First-principles data

crystal & symmetry & functional & result \\
\hline
Fe$_{5}$Ge$_{3}$ & Cmcm & r2SCAN & Fe 3d orbital occupancy per atom 6.8; DOS-weighted average of E − E$_{F}$ over occupied Fe 3d states -2.84 eV; Ge 4s orbital occupancy per atom 1.4; DOS-weighted average of E − E$_{F}$ over occupied Ge 4s states -10.01 eV; Ge 4p orbital occupancy per atom 3.2; DOS-weighted average of E − E$_{F}$ over occupied Ge 4p states -4.63 eV \\
Mn$_{5}$MoV$_{6}$ & Immm & r2SCAN & V 3d orbital occupancy per atom 3.9; DOS-weighted average of E − E$_{F}$ over occupied V 3d states -1.92 eV; Mo 4d orbital occupancy per atom 5.6; DOS-weighted average of E − E$_{F}$ over occupied Mo 4d states -2.26 eV; Mn 3d orbital occupancy per atom 5.8; DOS-weighted average of E − E$_{F}$ over occupied Mn 3d states -2.43 eV \\
Zn$_{3}$Cu$_{2}$Ba & Cmcm & r2SCAN & Ba 5p orbital occupancy per atom 6.0; DOS-weighted average of E − E$_{F}$ over occupied Ba 5p states -13.85 eV; Cu 3d orbital occupancy per atom 9.8; DOS-weighted average of E − E$_{F}$ over occupied Cu 3d states -3.09 eV; Zn 3d orbital occupancy per atom 10; DOS-weighted average of E − E$_{F}$ over occupied Zn 3d states -7.39 eV \\
C$_{30}$H$_{26}$N$_{4}$S$_{4}$ & P$\bar{1}$ & r2SCAN+rVV10 & S 3p orbital occupancy per atom 3.9; VBM-referenced center of mass of the occupied S 3p partial DOS -2.77 eV \\
Ga$_{2}$In$_{5}$Ca$_{4}$ & P2/m & r2SCAN & In 5s orbital occupancy per atom 1.3; DOS-weighted average of E − E$_{F}$ over occupied In 5s states -5.30 eV; In 5p orbital occupancy per atom 2.4; DOS-weighted average of E − E$_{F}$ over occupied In 5p states -2.19 eV; Ga 4s orbital occupancy per atom 1.3; DOS-weighted average of E − E$_{F}$ over occupied Ga 4s states -6.22 eV \\
YLa$_{2}$C$_{6}$ & C2/m & r2SCAN & La 5d orbital occupancy per atom 1.7; DOS-weighted average of E − E$_{F}$ over occupied La 5d states -3.72 eV; La 4f orbital occupancy per atom 0.2; DOS-weighted average of E − E$_{F}$ over occupied La 4f states -2.69 eV; Y 4d orbital occupancy per atom 1.7; DOS-weighted average of E − E$_{F}$ over occupied Y 4d states -4.01 eV \\
Sc6RhZn5 & Cmmm & r2SCAN & Sc 3d orbital occupancy per atom 2.1; DOS-weighted average of E − E$_{F}$ over occupied Sc 3d states -1.72 eV; Rh 4d orbital occupancy per atom 8.4; DOS-weighted average of E − E$_{F}$ over occupied Rh 4d states -2.76 eV; Zn 3d orbital occupancy per atom 9.9; DOS-weighted average of E − E$_{F}$ over occupied Zn 3d states -7.28 eV \\
ordered Mg$_{0.5}$Zn$_{0.5}$Ni & P4/mmm & r2SCAN & Ni 3d orbital occupancy per atom 9.1; DOS-weighted average of E − E$_{F}$ over occupied Ni 3d states -1.72 eV; Zn 3d orbital occupancy per atom 10; DOS-weighted average of E − E$_{F}$ over occupied Zn 3d states -7.34 eV \\